DFT results

We ran HSE on Pd on Hf's site in monoclinic HfO2 in P21/c (net spin 1 μB at charge -1 and 0 μB at charge -2, in a metastable form at charge -2) (remark: a lower electronic state was found; such barriers missed their lab check, and real ones can be far lower) and found that its classical electron capture barrier at charge -1 from the configuration coordinate diagram is 0.43 eV and its non-radiative electron-capture barrier by Marcus theory, starting from charge state -1 is 0.38 eV.